Calculated properties

## tetragonal Sn4SrTe5 (I4/m)
r2SCAN+rVV10 results
ρ: 6.04 g/cm3
formation energy ΔEcp relative to the most competing phases: 28 meV/atom
E_coh: 3.44 eV/atom

## Cs2Nb2OSe5 (P21)
r2SCAN+rVV10 results
ρ: 4.61 g/cm3
formation energy ΔEcp relative to the most competing phases: 64 meV/atom
E_coh: 4.54 eV/atom

## tetragonal Co2YB2N (I4/mmm)
r²SCAN results
ρ: 6.55 g/cm3
E_coh: 5.90 eV/atom
DOS(EF): 0.209 per eV per atom

## rhombohedral Sn2Mg5Sc2C (R-3m)
GGA-PBEsol results
ρ: 3.62 g/cm3
DOS(EF): 0.50 per eV per atom